DFT results

At the linear response in r2SCAN level, CoNi4Zn2Si8 (R-3m, #166) (spin-orbit: if heavy) shows an electron-phonon coupling λ of 0.43. According to HSEsol, CsLiGa2S2Cl4 (P1, #1) has a calculated band gap of 4.8 eV. At the r2SCAN+rVV10 level, Sr4PtAs2 (I-42d, #122) shows a density of 5.68 g/cm³, an energy above competing phases of 19 meV/atom and a cohesive energy of 4.05 eV/atom. At the r2SCAN+rVV10 level, beryllium bromide (P42/nmc, #137) shows a density of 3.95 g/cm³, an energy above competing phases of 18 meV/atom and a cohesive energy of 3.40 eV/atom. Measurements on BeBr2 (Ibam) find a density of 3.5 g/cm³ (298 K) and a cohesive energy of 220.1 kcal/mol.